Within DFT-r2SCAN, Zr₂PdS₄ in Cm is found to have an electron effective mass m* of 0.84 m_e.
TaTlK₂S₄ in Cmc2₁ was studied in r²SCAN+rVV10, where its net magnetic moment μ equals 0.00 μB per atom.
KPb2 in Imma was studied in DFT-PBEsol, where its D_calc equals 7.15 g/cm3 and its DOS(EF) equals 0.52 per eV per atom.
Within DFT-r2SCAN, MgHg2Cd3Zn2 in Amm2 (wavelength: 450, thickness: 10) is found to have a b* (yellowness/blueness) of -2, a chroma in the L*a*b* color space of 2, a total solar absorptance of a smooth, flat surface of 14 %, a T_vis (daylight, 10 nm thick film) of 16 %, a hyperbolic bandwidth of 0.00 eV and a polarised reflectance contrast ΔR at 450 nm of 2 points.
Within DFT-r2SCAN, ThOs3Si2 in P6/mmm is found to have a net magnetic moment μ of 0.00 μB per atom.
Be₂MgBr₆ in Pmm2 was studied in rev-vdW-DF2, where its calculated band-gap energy equals 3.86 eV.
Within r²SCAN+rVV10, Ga₂NaKSe₄ in I422 is found to have an enthalpy of formation of -1.04 eV per atom.
Within DFT-PBE, AlGaMg in Pnma is found to have an enthalpy of formation of -0.10 eV per atom.
hexagonal titanium diboride was studied in DFT-PBEsol, where its ρ(300 K) for 8 nm × 8 nm wire equals 31.1 μΩ cm.
SnLi₁₂Sb₃ in Pm3̄m was studied in DFT-r2SCAN, where its minimum over directions of the r2SCAN phonon-limited resistivity ρ at 300 K equals 46.61 μΩ cm, its resistivity anisotropy ρ_max/ρ_min (r2SCAN) equals 1, its phonon-limited resistivity at 77 K from the Ziman formula (r2SCAN) equals 5.88 μΩ cm, its r2SCAN phonon-limited TCR at 300 K equals 0.398 % per K, its electron transport lifetime τtr at 300 K (Drude model, r2SCAN) equals 11.4 fs and its ħω_p (r²SCAN) equals 3.04 eV.
Within optB88-vdW, Sn₂LiRbP₂ in P3̄m1 is found to have an average volume per atom of 26.9 Å³/atom.
cesium tellurate in P4₁22 was studied in DFT-r2SCAN, where its net magnetic moment μ equals 0.00 μB per atom.